DFT results

Crystal & Case & Functional & Effective coordination number (ECN) of Sc & Mean bond distance of Sc to its bonded neighbours [Å] & Effective coordination number (ECN) of Hf & Mean bond distance of Hf to its bonded neighbours [Å] & Effective coordination number (ECN) of Zr & Mean bond distance of Zr to its bonded neighbours [Å] \\
\hline
polar orthorhombic (Pca21) Hf0.5Zr0.5O2 with Sc on 6.25% of the cation sites and compensating vacancies on 1.56% of the O sites & (111) film at -2% biaxial strain, one quasi-random Hf15Zr15Sc2O63 cell & r2SCAN+rVV10 & 6.3 & 2.123 & 6.7 & 2.115 & 6.7 & 2.128 \\